Calculated properties

When a Pd substitutional on W in tungstia (space group P-421m, no. 113) (sublattice concentration 1/8) is calculated with LDA (remark: doubtful: the moment doesn't fit the electron count, so bands are partly filled on this k-mesh), the total magnetization of the cell is 1.777 μB and the largest single-site spin moment (m_max) is 0.790 μB.
We ran r2SCAN on a neutral Cl-site vacancy in ReOCl4 (space group I4, no. 79) (30-atom simulation cell) and found that its total magnetization of the cell is 6 μB and its largest single-site spin moment (m_max) is 0.693 μB.